Calculations on KHg2NbMo2Te2Se4 in Cm with r²SCAN yield a net moment of 0.00 μB/atom.